| Crystal | Symmetry | Case | Method | Remark | Highest-frequency Γ mode without LO–TO splitting [1/cm] |
|---|---|---|---|---|---|
| Pd7Cd | Fm-3m | -2.4% uniaxial strain along [110] | PBEsol | without LO-TO splitting | 240 |